[DD-PBE0 on HSE06 geometries] zinc-blende gallium(III) phosphide, As_Ga center, charge -1, spin 1/2, about C3v symmetry, nucleus: P with 4 Ga at 2.35 to 2.36 Å, 5.39 Å from the atom with the most spin, mean of 3 alike (remark: a mean over unlike nuclei or directions; the isotropic part lacks core polarization): isotropic ³¹P hyperfine coupling a = 52.8 MHz, axial ³¹P hyperfine coupling b (A∥ = a + 2b) = 3.10 MHz
[DD-PBE0 on HSE06 geometries] hafnium orthosilicate (I41/amd), V_Si–P_Si, charge 0, spin 1/2, about C1 symmetry, nucleus: P with 4 O at 1.54 to 1.55 Å, part of the defect, 4.4 Å from the atom with the most spin (remark: the isotropic part lacks core polarization): isotropic ³¹P hyperfine coupling a = -0.26 MHz, axial ³¹P hyperfine coupling b (A∥ = a + 2b) = 0.43 MHz
[r²SCAN on HSE06 geometries] zinc-blende indium(III) phosphide (F-43m), Au_In center, charge +1, spin 3/2, about Td symmetry, nucleus: P with 1 Au at 2.45 Å and 3 In at 2.58 Å, 2.45 Å from the atom with the most spin, mean of 4 alike (remark: the ground state is unsure; the isotropic part lacks core polarization): isotropic ³¹P hyperfine coupling a = 68.3 MHz, axial ³¹P hyperfine coupling b (A∥ = a + 2b) = 23.4 MHz